DFT results

When Sb substituting for Sn (next to 6 As) in Sn4As3P (Pm-3m) (1 in 16) is calculated with DFT (LDA), the density of states N(E) averaged over approximately EF ± 0.4 eV is 0.345 states/eV per atom.

We ran DFT-PBEsol on a neutral I interstitial in La2Al2I (P63/mmc) (40-atom cell) and found that its density of states N(E) averaged over approximately EF ± 0.4 eV is 0.525 states/eV per atom.

We ran DFT-PBEsol on α-MoB2 (P6/mmm) and found that its density of states N(E) averaged over approximately EF ± 0.4 eV is 0.479 states/eV per atom, its directionally averaged bare plasma frequency is 8.310 eV, its intraband plasma energy for polarisation parallel to the basal plane is 7.955 eV, its Drude plasma frequency for light polarized along c is 8.977 eV, its orientation-averaged ρλ product is 5.188 10⁻¹⁶ Ω m² and its ρλ figure of merit for basal-plane transport is 5.560 10⁻¹⁶ Ω m².

We ran DFT-PBEsol on the point defect Cl_C in C2HfTa (R-3m, rhombohedral) (1 in 14) and found that its density of states N(E) averaged over approximately EF ± 0.4 eV is 0.254 states/eV per atom.

When ordered Si0.5Ge0.4Sn0.1 (R3m, rhombohedral) is calculated with r2SCAN+rVV10, the density of states N(E) averaged over approximately EF ± 0.4 eV is 0.077 states/eV per atom.

When a neutral Si-on-Ta antisite in TaSiC2 (P63mc) (32-atom cell) is calculated with DFT-PBEsol, the density of states N(E) averaged over approximately EF ± 0.4 eV is 0.322 states/eV per atom.

We ran RPBE on simple cubic Ge and found that its density of states N(E) averaged over approximately EF ± 0.4 eV is 0.502 states/eV per atom.

We ran DFT (LDA) on Ir substituting for Pt in half-Heusler MnPtSn (F-43m) (25% Ir) and found that its density of states N(E) averaged over approximately EF ± 0.4 eV is 0.666 states/eV per atom, its degree of spin polarisation around EF is -10.43 %, its net spin magnetic moment per cell is 13.36 μB and its max. atomic spin moment ms is 3.324 μB.

We ran DFT-PBEsol on 3R-CaSi2 (remark: doubtful) and found that its density of states N(E) averaged over approximately EF ± 0.4 eV is 0.226 states/eV per atom.

We ran DFT-r2SCAN on the point defect Mo_Zr in C15 V2Zr (Fd-3m, cubic) (1 in 8) (remark: doubtful) and found that its density of states N(E) averaged over approximately EF ± 0.4 eV is 1.603 states/eV per atom.

We ran DFT (LDA) on a neutral Si-on-Ni antisite in CoNi3Si8 (Pm-3m) (24-atom cell) and found that its density of states N(E) averaged over approximately EF ± 0.4 eV is 0.266 states/eV per atom.

We ran DFT-PBEsol on the point defect Ta_Nb^{×} in CNNbTa (R3m, rhombohedral) (28-atom cell) and found that its density of states N(E) averaged over approximately EF ± 0.4 eV is 0.297 states/eV per atom.

We ran DFT-r2SCAN on Al substituting for B in ScRh3B (R-3m) (1 in 7) and found that its density of states N(E) averaged over approximately EF ± 0.4 eV is 0.518 states/eV per atom.

When BiGaTe3 (C2/m, monoclinic) is calculated with DFT-PBEsol, the density of states N(E) averaged over approximately EF ± 0.4 eV is 0.492 states/eV per atom.

When a neutral As-on-Li antisite in LiCoAs (P4/nmm) (24-atom cell) is calculated with WC, the density of states N(E) averaged over approximately EF ± 0.4 eV is 0.625 states/eV per atom, the degree of spin polarisation around EF is 4.46 %, the net spin magnetic moment per cell is 0.639 μB and the max. atomic spin moment ms is 0.087 μB.

We ran DFT-PBE on Ta (Im-3m) and found that its density of states N(E) averaged over approximately EF ± 0.4 eV is 1.311 states/eV per atom.

When the point defect Co_Ni (site 3 of 4) in ordered NiGe0.25Si0.75 (Pm, monoclinic) (1 in 16) is calculated with DFT-PBE, the density of states N(E) averaged over approximately EF ± 0.4 eV is 0.289 states/eV per atom.

We ran LAK on ordered Ta0.5Nb0.5N (Cm, monoclinic) and found that its density of states N(E) averaged over approximately EF ± 0.4 eV is 0.050 states/eV per atom.

We ran optB88-vdW on the point defect Fe_Mn in CrMnSb2 (Pnnm, orthorhombic) (1 in 8) and found that its density of states N(E) averaged over approximately EF ± 0.4 eV is 0.686 states/eV per atom, its degree of spin polarisation around EF is -2.81 %, its net spin magnetic moment per cell is 48.81 μB and its max. atomic spin moment ms is 3.362 μB.

When InN2P2Y3 (P4/mmm, tetragonal) is calculated with SCAN, the density of states N(E) averaged over approximately EF ± 0.4 eV is 0.152 states/eV per atom.

We ran DFT-PBEsol on D022 Pd3V (I4/mmm, tetragonal) and found that its density of states N(E) averaged over approximately EF ± 0.4 eV is 0.900 states/eV per atom, its degree of spin polarisation around EF is 15.35 % and its max. atomic spin moment ms is 0.348 μB.

When Al2C2TiV3 (P3m1, trigonal) is calculated with AM05, the density of states N(E) averaged over approximately EF ± 0.4 eV is 0.509 states/eV per atom.

When Ge2IrNi7Si6 (Pm, monoclinic) is calculated with DFT-PBE, the density of states N(E) averaged over approximately EF ± 0.4 eV is 0.297 states/eV per atom.

We ran DFT-PBE on CdPdSc2Zn2 (Amm2, orthorhombic) (remark: doubtful: the average over energy may be far from the value at the Fermi level itself, and can even change the other way) and found that its density of states N(E) averaged over approximately EF ± 0.4 eV is 0.809 states/eV per atom.